r2SCAN ΔSCF on HSE06 geometries predicts that an O atom (bonded to 2 Si at 1.60 to 1.63 Å with an angle of 158°; 4.6 Å from the defect's centre; 1.3 Å into the amorphous SiO2 from the interface) at an O vacancy with added F (charge +1; 5.7 Å into the amorphous SiO2 from the interface) in a stack of bilayer of a-SiO2 on top of a-InGaZnO4 (remark: atoms' shifts narrowly missed their lab check; one small model of the interface) has a ΔBE (O 1s, same atom, with defect minus without) of 2.36 eV.
HSE06 ΔSCF on r2SCAN geometries gives an O atom (neighbours Ga at 1.89 Å (which has 5 O), Ga at 1.96 Å (5 O), In at 2.33 Å (5 O), In at 2.64 Å (6 O); 2.73 Å from the defect) at interstitial H (charge -1; as H on metal; nearest metals In at 1.9 Å, In at 2.2 Å, In at 2.7 Å, In at 2.8 Å and Ga at 2.9 Å) in amorphous In-Ga-Zn oxide (In:Ga:Zn = 3:2:1) (remark: not checked against measurements; a learned potential made the glass; usually not the lowest form at this charge; without the cell's charged background, about 0.2 eV higher per unit of positive charge) an O 1s core-level shift (CLS) from the mean O binding energy in the pristine film of -0.23 eV.
r2SCAN ΔSCF predicts that an O atom (neighbours In at 2.09 Å (which has 5 O), In at 2.18 Å (6 O), In at 2.22 Å (6 O), In at 2.27 Å (6 O)) in amorphous In2O3 (defect-free, quenched sample 7) (remark: not checked against measurements; a learned potential made the glass) has an O 1s core-level shift (CLS) from the mean O binding energy in the pristine film of -0.04 eV.
HSE06 ΔSCF on r2SCAN geometries gives an O atom (of a hydroxyl; neighbours In at 2.19 Å (which has 5 O), In at 2.21 Å (6 O); H at 0.972 Å; 0.97 Å from the defect) at interstitial H (charge +1; as a hydroxyl; nearest metals In at 2.4 Å, In at 2.6 Å, Ga at 2.8 Å, In at 2.8 Å and In at 3.0 Å) in amorphous In-Ga oxide (In:Ga = 3:1) (remark: a learned potential made the glass; includes a lasting rearrangement of the glass; without the cell's charged background, about 0.2 eV higher per unit of positive charge) an O 1s core-level shift (CLS) from the mean O binding energy in the pristine film of 1.31 eV.
HSE06 ΔSCF predicts that an O atom (bonded to 1 Ga at 1.84 Å and 2 In at 2.11 to 2.26 Å; 1.5 Å from the defect's centre; 5.0 Å into the amorphous InGaZnO4 from the interface) at interstitial H (charge +1; 4.0 Å into the amorphous InGaZnO4 from the interface) in a stack of amorphous HfO2 on amorphous InGaZnO4 (remark: atoms' shifts narrowly missed their lab check; one small model of the interface) has an O 1s XPS peak shift toward higher binding energy from the average position inside the amorphous InGaZnO4 before the defect is introduced of 0.24 eV.
r2SCAN ΔSCF on HSE06 geometries gives an O atom (bonded to 1 Si at 1.61 Å and 1 As at 1.77 Å with an angle of 150°; bonded to the added As; 1.9 Å into the amorphous SiO2 from the interface) at a Si dangling bond (backed by two O and one Si) with As in place of the Si (charge 0; 1.5 Å into the amorphous SiO2 from the interface) in a stack of SiO2/Si(110) (remark: atoms' shifts narrowly missed their lab check; one small model of the interface) an O 1s XPS peak shift toward higher binding energy from the average position inside the amorphous SiO2 before the defect is introduced of -1.28 eV.
r2SCAN ΔSCF predicts that an O atom (neighbours Ga at 1.84 Å (which has 4 O), Zn at 1.90 Å (4 O), In at 2.05 Å (3 O); 2.58 Å from the defect) at an O vacancy holding one H (charge -1; as H on metal; the missing O was bonded to 3 In; nearest metals In at 1.8 Å, In at 2.3 Å, In at 2.5 Å, Zn at 2.9 Å and Ga at 3.0 Å) in non-crystalline In–Ga–Zn oxide with [In]:[Ga]:[Zn] = 2:3:1 (remark: not checked against measurements; a learned potential made the glass; metals trap two of the electrons, and in HSE06 such forms are almost never as stable as charge +1; without the cell's charged background, about 0.2 eV higher per unit of positive charge) has an O 1s core-level shift (CLS) from the mean O binding energy in the pristine film of -0.20 eV.
r2SCAN ΔSCF predicts that an O atom (neighbours Ga at 1.82 Å (which has 4 O), In at 2.11 Å (5 O), In at 2.35 Å (5 O); 2.78 Å from the defect) at interstitial H (charge -1; as H on metal; nearest metals Ga at 1.6 Å, Ga at 2.1 Å, In at 3.1 Å, Ga at 3.3 Å and Ga at 3.4 Å) in non-crystalline In–Ga–Zn oxide with [In]:[Ga]:[Zn] = 1:4:1 (remark: not checked against measurements; a learned potential made the glass; usually not the lowest form at this charge; includes a lasting rearrangement of the glass; without the cell's charged background, about 0.2 eV higher per unit of positive charge) has an O 1s core-level shift (CLS) from the mean O binding energy in the pristine film of -0.53 eV.
HSE06 ΔSCF gives an O atom (bonded to 3 Ga at 1.96 to 2.03 Å; 0.1 Å from the defect's centre; 1.3 Å into the GaN from the interface at the Ga face (0001) of GaN) at an N vacancy (charge +1; 1.3 Å into the GaN from the interface at the Ga face (0001) of GaN) in a stack of SiO2 on the polar faces of GaN (remark: atoms' shifts narrowly missed their lab check; one small model of the interface; atoms move off their sites; includes this model's interface dipole) an O 1s XPS peak shift toward higher binding energy from the average position inside the amorphous SiO2 before the defect is introduced of 0.30 eV.
HSE06 ΔSCF on r2SCAN geometries predicts that the (V_Y–Hf_Y) defect complex in cubic yttria (charge -2, on the Y site with 6 O at 2.28 Å and the Y site with 6 O at 2.25 to 2.33 Å, atom: O with 3 Y at 2.13 to 2.24 Å, 2.6 Å from the defect) (remark: such values missed their lab check) has an E_B(O 1s) − E_B(O 1s, perfect crystal) of -1.32 eV.
r2SCAN ΔSCF on HSE06 geometries gives an O atom (bonded to 2 Si at 1.65 to 1.66 Å with an angle of 131°; 0.7 Å from the defect's centre; 3.3 Å into the amorphous Si2N2O from the interface) at an N vacancy (charge 0; spin moment 1 μB; 2.7 Å into the amorphous Si2N2O from the interface) in a stack of Si2N2O on Si(001) (remark: atoms' shifts narrowly missed their lab check; one small model of the interface; the mean of any spin-split line; atoms move off their sites) a ΔBE (O 1s, same atom, with defect minus without) of 0.12 eV.
PBEsol ΔSCF on r2SCAN geometries gives the (Y_Al–Ga_Al) defect complex in α-aluminum oxide (charge -2, atom: O with 2 Al at 1.74 to 1.75 Å and 1 Y at 2.15 Å, 2.1 Å from the defect) (remark: such values missed their lab check) an E_B(O 1s) − E_B(O 1s, perfect crystal) of -2.55 eV.
r2SCAN ΔSCF gives the (Si_Ge–F_O) defect complex in quartz-type germania (charge +1, atom: O with 1 Si at 1.62 Å and 1 Ge at 1.74 Å, 1.6 Å from the defect) (remark: such values missed their lab check) an E_B(O 1s) − E_B(O 1s, perfect crystal) of 0.66 eV, an O 1s initial-state CLS vs. defect-free bulk of 0.20 eV and a core-hole screening component of the oxygen 1s XPS chemical shift vs. the defect-free crystal of 0.46 eV.
r2SCAN ΔSCF on HSE06 geometries predicts that an O atom (bonded to 2 Si at 1.62 to 1.64 Å with an angle of 131°; 4.7 Å from the defect's centre; 0.9 Å into the amorphous SiO2 from the Si0.75Ge0.25/SiO2 interface at the channel's upper face) at a Si vacancy with added 4 H (charge 0; 3.0 Å into the Si0.75Ge0.25 from the Si0.75Ge0.25/SiO2 interface at the channel's upper face) in a stack of HfO2/SiO2/Si0.75Ge0.25(001) (channel strained to Si) (remark: atoms' shifts narrowly missed their lab check; one small model of the interface; the alloy is an ordered stand-in) has an O 1s BE shift vs. the mean BE inside defect-free a-SiO2 on the channel's top surface of -0.60 eV.
LAK ΔSCF on r2SCAN geometries gives an O atom (neighbours In at 2.08 Å (which has 6 O), In at 2.08 Å (6 O), In at 2.15 Å (6 O); 3.44 Å from the defect) at an O vacancy holding one H (charge +1; as H on metal; the missing O was bonded to 3 In; nearest metals In at 2.0 Å, In at 2.3 Å, In at 3.4 Å, In at 3.6 Å and In at 3.8 Å) in amorphous In-Zn oxide (In:Zn = 2:1) (remark: not checked against measurements; a learned potential made the glass; without the cell's charged background, about 0.2 eV higher per unit of positive charge) an O 1s core-level shift (CLS) from the mean O binding energy in the pristine film of -0.44 eV.
LAK ΔSCF on r2SCAN geometries predicts that an O atom (neighbours Ga at 1.93 Å (which has 4 O), Ga at 1.95 Å (5 O), Ga at 1.95 Å (3 O), Zn at 2.37 Å (6 O); 2.67 Å from the defect) at an O vacancy (charge 0; the missing O was bonded to 3 Ga; nearest metals Ga at 1.5 Å, Ga at 1.6 Å, Ga at 2.8 Å, Ga at 3.1 Å and Ga at 3.7 Å) in amorphous Ga-Zn-O with Ga:Zn = 5:1 (remark: not checked against measurements; a learned potential made the glass) has an O 1s core-level shift (CLS) from the mean O binding energy in the pristine film of 0.18 eV.